formula, symmetry, system, functional, remark, result
tetragonal V₃Cr₂Ru, P4/mmm, "(101) facet, 11.0 Å film", DFT (r2SCAN), -, DOS within ~0.2 eV of E_F 0.877 states/eV per atom
trigonal ordered Sc₀.₅Al₀.₅N, P3m1, -, mTASK, -, computed maximum gap around the Fermi energy 4.311 eV; computed HOMO-LUMO gap 4.311 eV
monoclinic TiRu₃O₈, P2/m, "V_O⁰ (site 4 of 4), 48-atom cell, from the pure elements", DFT (PBEsol), -, defect formation energy 3.79 eV
Cs2Ni3S4, Fmmm, "(110) surface, 10.1 Å film", hybrid DFT (HSE06), "doubtful: the run may have ended in a false, metastable or unconverged electronic or spin state", E_vac − E_F 3.47 eV